Simulation summary

NbMoS4 (P-6m2), +3% (0001) biaxial strain, out-of-plane dimension fixed | PBE+D3(BJ) | density of states at the Fermi level: 0.479 states/eV per atom | energy relative to the unstrained cell: 25.09 meV/atom | mean in-plane stress, positive in tension: 7.016 GPa